DFT results

According to r2SCAN, AuGaHfO3 (space group P-1) has an E_f of -2.4 eV per atom.
According to r2SCAN, B4O3N2 (space group Fdd2) has an E_f of -2.0 eV per atom.
According to r2SCAN, GaTi3N4 (space group Pm) has an E_f of -1.4 eV per atom.
At the r2SCAN level, Zr4C3 (space group C2/c) shows an E_f of -0.9 eV per atom.
At the r2SCAN+rVV10 level, Bi2NbO5 (space group P2/m) shows an E_f of -1.8 eV per atom.
According to r2SCAN, Ca3Ni4B4N3 (space group I4/mmm) has an E_f of -0.9 eV per atom.
According to r2SCAN+rVV10, KCuS (space group Pnma) has an E_f of -0.8 eV per atom.
At the r2SCAN level, KPd6TiS8 (space group Pm-3) shows an E_f of -0.7 eV per atom.
According to r2SCAN, Ca3LaGaSb4 (space group P-43n) has an E_f of -1.1 eV per atom.
At the r2SCAN level, AlTi2N3 (space group P3m1) shows an E_f of -1.8 eV per atom.
At the rev-vdW-DF2 level, BiSbCl8 (space group P21/c) shows an E_f of -0.9 eV per atom.
According to r2SCAN, WRh (space group Pmma) has an E_f of -0.1 eV per atom.
According to r2SCAN+U, TiGe2O4 (space group P42/mbc) has an E_f of -2.1 eV per atom.
At the r2SCAN level, ZrGe2N4 (space group R-3) shows an E_f of -0.6 eV per atom.
According to r2SCAN+U, SrFe2O4 (space group P21) has an E_f of -2.2 eV per atom.
At the r2SCAN level, Mg2ZnO3 (space group Imm2) shows an E_f of -2.4 eV per atom.
At the r2SCAN level, Mn7C (space group P2/m) shows an E_f of 0.0 eV per atom.
At the r2SCAN level, YRuVO6 (space group P21/c) shows an E_f of -2.4 eV per atom.
At the r2SCAN level, iron dioxide (space group C2/m) shows an E_f of -1.3 eV per atom.
According to r2SCAN, bismuth niobate (space group Cc) has an E_f of -2.2 eV per atom.
At the r2SCAN0 level, LiBePO2F4 (space group Fdd2) shows an E_f of -3.0 eV per atom.
At the r2SCAN level, CrSi3 (space group C2/m) shows an E_f of -0.1 eV per atom.
At the r2SCAN+U level, ZnPtCrO3 (space group R3m) shows an E_f of -1.6 eV per atom.
According to r2SCAN, Sr3BiO5 (space group P21/c) has an E_f of -2.4 eV per atom.
At the r2SCAN+U level, Mn3Au4O8 (space group P2/m) shows an E_f of -1.1 eV per atom.
At the r2SCAN level, Nb3C2Sb (space group P63/mmc) shows an E_f of -0.5 eV per atom.
At the r2SCAN level, LiZn3Ti2V2N8 (space group P-4) shows an E_f of -0.9 eV per atom.
At the r2SCAN0 level, Na2Se2O7 (space group P-1) shows an E_f of -1.1 eV per atom. As measured, Na2Se2O7 (phase not stated) has a formation enthalpy of -1322 kJ/mol, or -1.2456 eV/atom (single crystal, 298.15 K, calorimetry).
According to r2SCAN+rVV10, NaSrSb (space group P63/mmc) has an E_f of -1.0 eV per atom.
At the r2SCAN level, Sc7N (space group P21) shows an E_f of -0.5 eV per atom.
According to r2SCAN+rVV10, In2Ge3Sb2 (space group P3) has an E_f of 0.0 eV per atom.
According to r2SCAN, Cu5Si3 (space group P21/m) has an E_f of 0.0 eV per atom.